DFT results

According to r²SCAN+rVV10, Os2TaAl (Fm-3m) has a magnetization M of 0.00 μB/atom.